First-principles data

DFT (r2SCAN) run on Ca-Nd-In compound CaNdIn (P63/mmc) finished: shear modulus = 29 GPa, Young's modulus = 71 GPa
DFT (r2SCAN) run on PbGd2O2 (lead gadolinium oxide) (I4/mmm) finished: shear modulus = 34 GPa, Young's modulus = 85 GPa
DFT (r2SCAN) run on Ba4Ir3O10 (barium iridium oxide) (P21/c) finished: shear modulus = 42 GPa, Young's modulus = 112 GPa
r2SCAN+rVV10 run on orthorhombic cesium molybdate finished: shear modulus = 11 GPa, Young's modulus = 29 GPa